When an Al vacancy near the interface of pseudomorphic Al0.25Ga0.75N on GaN(0001) (6.1 Å into the Al0.25Ga0.75N from interface 2, the N face, (000-1), of GaN against Al0.25Ga0.75N, at a site bonded to 4 N) is calculated with TASK (remark: one site in one model; the defect moves or rebonds away from this site; a broken-symmetry spin state; the same calculation in HSE06 missed its lab check), the effective correlation energy U for defect charge q = +2 is -1.02 eV and the effective correlation energy U for defect charge q = +1 is 0.35 eV. We ran optB88-vdW//rev-vdW-DF2 on the reaction HI* → H* + I* on Ir(111) precovered with 7.8 CO per nm² (1.03 nm² cell) (remark: the same calculation in rev-vdW-DF2 missed its lab check on clean surfaces' barriers; the layer rearranges into a higher form than its reference, and a lower one may exist; an adsorbed state may be short-lived; the saddle is mainly another motion than the bond's breaking) and found that its reaction barrier measured from the adsorbed reactant is 0.10 eV.